Calculated properties

At the HSE06-D3(BJ)//r²SCAN+rVV10 level, the etch step *TiCl3 + HCl(g) → *TiCl3-Cl + H (on 1 Cl) (HCl splitting its H-Cl bond; once the site has reacted with 3 HCl) on bare anatase TiO2(001) (1.28 nm² cell) (remark: not checked against measurements; other bonds change too; the product isn't quite the equation's; the surface is metastable, as it has a lower form) shows a reaction energy (from the separated reactants to the product) of -0.76 eV.
At the HSE06 level, Hf migration by the interstitial mechanism in zinc-blende GaP (F-43m) (path: the lowest for long-range travel, charge +4) (remark: not checked against measurements) shows a lowest principal value of the saddle's elastic dipole less the ground state's orientation average (positive if it expands the crystal) of -7.8 eV, a middle principal value of the saddle's elastic dipole less the ground state's orientation average (positive if it expands the crystal) of 5.1 eV and a highest principal value of the saddle's elastic dipole less the ground state's orientation average (positive if it expands the crystal) of 5.1 eV.
According to B3LYP-D4/C-PCM, the transition state in the aqueous cleavage of the Zr-N bond of ZrF3-NH2 (a cluster model of the oxidised surface of a nitride of Zr) by acid hydrolysis with H3O⁺ (3 further explicit waters, etchant at 1 mol/L, hydrolysis; at this point: Zr-N breaks and H transfer) has a Zr-N distance (bond to the leaving group) of 3.029 Å and a magnitude of the imaginary frequency of 153 cm-1.
At the transition-state theory on RPBE with PBEsol's prefactor level, a single Mo adatom at a close-packed step of Nb(110) (remark: the same calculation in r2SCAN+rVV10 missed its lab check on barriers; the adatom is metastable, as it's lower once it enters or rearranges the surface; the slab's magnetism may be an artefact) shows a rate per path of hopping along the step's foot (25 °C) of 870000 s⁻¹, a rate per path of hopping along the step's foot (100 °C) of 1.7e+07 s⁻¹, a rate per path of hopping along the step's foot (250 °C) of 4.7e+08 s⁻¹ and a rate per path of hopping along the step's foot (400 °C) of 3e+09 s⁻¹.
According to binary-encounter-Bethe (BEB) theory on Hartree-Fock orbitals with an ωB97M-V threshold, gaseous SnCpCl3 (name: trichloro(cyclopentadienyl)tin) (remark: this method missed its lab check) has a peak total electron-impact ionization cross section of 22.4 Å².
According to HSE06 on r²SCAN geometries, a Ga atom (bonded to 5 O; to 4 O without the defect; 3.33 Å from the defect) at an O vacancy (charge 0; the missing O was bonded to 1 In and 2 Ga; nearest metals Ga at 1.8 Å, In at 1.8 Å, Ga at 2.8 Å, Ga at 3.3 Å and Zn at 3.3 Å) in amorphous phase of In-Ga-Zn-O with 1:3:2 cation stoichiometry (remark: such values missed their lab check; a learned potential made the glass) has a quadrupole coupling C_Q of ⁷¹Ga of -12.6 MHz.
According to transition-state theory on r²SCAN+rVV10 with PBEsol's prefactor, an individual Au atom on the (10-10) surface of Ru (remark: this method missed its lab check on barriers; the slab's magnetism may be an artefact) has a rate per path of hopping in the easiest direction (25 °C) of 6.4e+08 s⁻¹, a rate per path of hopping in the easiest direction (100 °C) of 3.6e+09 s⁻¹, a rate per path of hopping in the easiest direction (250 °C) of 2.5e+10 s⁻¹ and a rate per path of hopping in the easiest direction (400 °C) of 7.4e+10 s⁻¹.
At the r²SCAN+rVV10 level, an Al atom (in C4H10AlO; bonded to O and C, and to 2 O of the surface) of the adsorbed product of the step O-H* + AlMe2(OiPr) → O-AlMe(OiPr)* + CH4 on OH-terminated amorphous SiO<sub>2</sub> (4.1 OH nm⁻²) (coverage 0.69 × 10¹⁴ cm⁻²) (remark: one small patch, and a learned potential made the glass; the surface is metastable, as it has a lower form; the product may have lower forms) shows a bond length Al-O of 1.78 Å, a bond length Al-C of 1.93 Å, a shortest bond length Al-O (to the surface) of 1.73 Å, a longest bond length Al-O (to the surface) of 1.90 Å and a height above the adsorbate-free surface's top heavy atom of 0.7 Å.
According to optB86b-vdW on r²SCAN geometries, interstitial lithium in AlCTi<sub>2</sub> (P6<sub>3</sub>/mmc) (remark: not checked against measurements; a structure wasn't relaxed in its final electronic state) has a solution energy (against bulk Li) of 1.09 eV.
At the LAK on r²SCAN geometries level, GaP (space group F-43m) doped with 7.7×10²⁰ cm⁻³ C occupying 3.12% of the P sublattice (periodically repeated neutral dopants, lattice constants fixed at the undoped r2SCAN values, no SOC) (remark: not checked against measurements) shows a number of free holes per dopant of 1.
At the r²SCAN+rVV10//rev-vdW-DF2 level, SiBr<sub>2</sub>I<sub>2</sub>(ads) → SiBrI<sub>2</sub>(ads) + Br(ads) on HfSi(210) (Si termination, b < c < a setting) (remark: not checked against measurements; an adsorbate has partly split) shows a reaction energy (each species adsorbed separately) of -0.61 eV.
According to RPBE, oxygen vacancy (V_O) in the vicinity of the GeO<sub>2</sub>/Ge(001) interface (5.1 Å into the amorphous GeO2 from interface 2, total charge 0, reaction: Ge-Ge + H2O → Ge-OH + H-Ge) (remark: one path at one site in one model; may include a change elsewhere in the stack; the top is that of the reactants' approach, before the bond breaks; not checked against measurements) has a forward barrier of 0.42 eV and a reverse barrier of 0.74 eV.